Crystal & Symmetry & System & Theory & V/N [Å³/atom] \\
\hline
monoclinic Nb$_3$AsP$_2$ & Cm & +2% isotropic strain within the (010) plane & PBEsol & 16 \\